{"formula": "Hf3TiS8", "sg": "R-3m", "case": "La_Hf center, 1 of 12 replaced", "xc": "HSE06+D3(BJ)", "substitution energy [eV]": 1.55}
{"formula": "Pb7SnS8", "sg": "P4/mmm", "case": "P_S center (site 3 of 4), 1 of 16 replaced", "xc": "DFT (LDA)", "remark": "doubtful: it includes the strain energy of another functional's geometry", "substitution energy [eV]": 1.93}
{"formula": "A15 Nb3Pt", "case": "Y_Pt center, 1 of 8 replaced", "xc": "DFT-HSE06", "substitution energy [eV]": 4.15}
{"formula": "anti-ReO3 Cu3N", "case": "F_N center, 1 of 8 replaced", "xc": "r2SCAN+rVV10", "substitution energy [eV]": -1.88}
{"formula": "Y2Pd3RhGe4", "sg": "C222", "case": "In_Pd center (4-fold site), 1 of 9 replaced", "xc": "PET-OMat-S (machine-learned potential)", "substitution energy [eV]": 1.61}
{"formula": "InSiTe3", "sg": "P-31m", "case": "Li_In center, 1 of 6 replaced", "xc": "TM", "remark": "doubtful: it includes the strain energy of another functional's geometry", "substitution energy [eV]": 0.22}
{"formula": "HgZn3O4", "sg": "Pmn21", "case": "Se substituting for O (site 2 of 3), 1 in 16", "xc": "r2SCAN+D3(BJ)", "substitution energy [eV]": 1.86}
{"formula": "Ti3C2Si", "sg": "P63/mmc", "case": "Cr_Ti center (3-fold site), 1 of 24 replaced", "xc": "PET-OMat-S (machine-learned potential)", "substitution energy [eV]": 1.44}
{"formula": "TiSn3S2Se6", "sg": "P3m1", "case": "Al_Ti center, 1 of 4 replaced", "xc": "MACE-MPA-0+D3(BJ) (machine-learned potential)", "substitution energy [eV]": 1.40}
{"formula": "Bi4SeS", "sg": "P-3m1", "case": "Te_Se center, 1 of 6 replaced", "xc": "PET-OMat-S (machine-learned potential)", "substitution energy [eV]": 0.20}
{"formula": "chalcopyrite CuGaS2", "sg": "I-42d", "case": "Re_Ga center, 1 of 8 replaced", "xc": "TPSS", "remark": "doubtful: it includes the strain energy of another functional's geometry", "substitution energy [eV]": 3.38}
{"formula": "Y8Ge5Te", "sg": "I-4", "case": "Sb_Ge center (site 1 of 2), 1 of 10 replaced", "xc": "DFT-r2SCAN", "substitution energy [eV]": -0.29}
{"formula": "Ta2CN", "sg": "P-6m2", "case": "Si_C center, 1 of 8 replaced", "xc": "DFT-PBEsol", "substitution energy [eV]": 3.37}
{"formula": "Y2Sc3AlN6", "sg": "C2", "case": "Ga_Sc center (site 2 of 3), 1 of 9 replaced", "xc": "DFT-r2SCAN", "substitution energy [eV]": 3.99}
{"formula": "Mn2Co4AlGe", "sg": "R-3m", "case": "Mg substituting for Mn, 1 in 8", "xc": "DFT-PBEsol", "substitution energy [eV]": 0.57}
{"formula": "MnPd5As", "sg": "P4/mmm", "case": "Ge substituting for As, 1 in 4", "xc": "DFT-HSE06", "substitution energy [eV]": 0.02}
{"formula": "Cu2SnTe3", "sg": "Cm", "case": "Si_Cu center, 1 of 10 replaced", "xc": "DFT (LDA)", "remark": "doubtful: it includes the strain energy of another functional's geometry", "substitution energy [eV]": 1.34}
{"formula": "Hf8CN4", "sg": "R-3m", "case": "Zr_Hf center (3-fold site), 1 of 32 replaced", "xc": "BEEF-vdW", "remark": "doubtful: it includes the strain energy of another functional's geometry", "substitution energy [eV]": -0.07}
{"formula": "Pb3Sn2S4Se", "sg": "C2", "case": "Ge_Pb center (site 3 of 3), 1 of 15 replaced", "xc": "r2SCAN+SOC", "remark": "doubtful: it includes the strain energy of another functional's geometry", "substitution energy [eV]": 0.68}
{"formula": "La2PdAu3Ge4", "sg": "P-4m2", "case": "In_Ge center (site 2 of 3), 1 of 16 replaced", "xc": "DFT-HSE06", "remark": "doubtful", "substitution energy [eV]": -0.16}
{"formula": "Cu3AsS4", "sg": "P-43m", "case": "Na_As center, 1 of 4 replaced", "xc": "DFT-r2SCAN", "substitution energy [eV]": -0.67}
{"formula": "KSnFI2", "sg": "P21/m", "case": "Te_I center (5-fold site), 1 of 12 replaced", "xc": "r2SCAN+D3(BJ)", "substitution energy [eV]": 1.94}
{"formula": "MoFe4Pt", "sg": "F-43m", "case": "Pb_Mo center, 1 of 4 replaced", "xc": "BEEF-vdW", "remark": "doubtful", "substitution energy [eV]": 1.93}
{"formula": "C15 TiCo2", "case": "Ca_Ti center, 1 of 8 replaced", "xc": "DFT-HSE06", "substitution energy [eV]": 2.11}